SiH$_3$(NiPr$_2$)(ads) on clean Ti(0001), not dissociated, surface concentration 0.84E14 cm-2 by r2SCAN+rVV10 (remark: this method missed its lab check; the slab's magnetism is unchecked; the slab's magnetism is probably much exaggerated; at best metastable, as a reacted form is lower in r2SCAN+rVV10) => adsorption energy E$_{ads}$ (negative = exothermic) -0.60 eV
reaction Ru(PhEt)(chd)* + O* → Ru(cyclo[CH2CHCHCHCHCH])(PhEt)* + OH* on Ru(10-11), PhEt: ethylbenzene, chd: 1,3-cyclohexadiene by harmonic transition-state theory on RPBE//rev-vdW-DF2 (remark: an adsorbate's ring lies on the surface, and has nearly left its metal; a lower path, on which other bonds change too, may exist) => log10 of the site-normalized backward rate constant in s⁻¹ at unit coverages, 300 °C -19.2
the reaction SiClI2* → SiI2* + Cl* on Si-terminated HfSi(210) (axes b < c < a) by harmonic transition-state theory on RPBE//rev-vdW-DF2 (remark: only an estimate, as no saddle converged) => log10 of the forward rate constant in s⁻¹ at 200 °C 10.5, log10 of the forward rate constant in s⁻¹ at 300 °C 10.9, log10 of the forward rate constant in s⁻¹ at 400 °C 11.1, log10 of the site-normalized backward rate constant in s⁻¹ at unit coverages, 300 °C 6.3
monoclinic HfO$_2$ (space group #14), Zr$_\text{Hf}$-Mg$_\text{Hf}$ associate, charge -1, spin 1/2, about C1 symmetry, nucleus: Hf with 7 O at 2.03 to 2.21 Å, 2.16 Å from the atom with the most spin by DD-PBE0 on HSE06 geometries (remark: this charge is never the stable one; the isotropic part lacks core polarization) => isotropic hyperfine coupling constant of ¹⁷⁷Hf -19.1 MHz, ¹⁷⁷Hf dipolar HFC A$_{dip}$ (A∥ = A$_{iso}$ + 2A_dip) -0.84 MHz
clean rutile TiO$_2$(110) slab, ordered monolayer of the carboxylic acid C9H18O2 (R-COOH → RCOO* + H*, R = octyl, H* on a surface anion), 2.61 × 10¹⁴ molecules/cm², 1 per cell by rev-vdW-DF2 (remark: this kind of calculation missed its lab check; sensitive to the slab's thickness; such changes were mostly too negative) => ΔΦ (vacuum level shift, no band bending) -1.42 eV
α-quartz SiO$_2$ (space group #154), H$_\text{i}$-N$_\text{O}$ associate, total spin moment of 1 μB in the -1 charge state and 0 μB in the -2 charge state, with a metastable structure in the -2 charge state by DD-r2SCAN (remark: one charge is never the lowest (negative U); the pair isn't bound at some charges; such values missed their lab check) => vertical excitation energy from the defect level to the CBM, initial charge state -2 5.12 eV, vertical emission energy for radiative capture of a hole by the defect in charge state -2 5.46 eV
dissociation of adsorbed N$_2$O into adsorbed N$_2$ and O on Rh(111) with 1.9 preadsorbed Cp ligands per nm², cell cross-section 1.57 nm^2 by rev-vdW-DF2 (remark: not checked against measurements) => Δ$_r$E for separately adsorbed species -2.37 eV
bare Pt(111), ordered monolayer of the carboxylic acid C9H18O2 (R-COOH → RCOO* + ½ H2, R = octyl), 3.75 molecules per nm², 1 per cell by optB88-vdW on rev-vdW-DF2 geometries (remark: this kind of calculation missed its lab check; such changes were mostly too negative; noisy by about 0.05 eV) => work function change upon coating -1.78 eV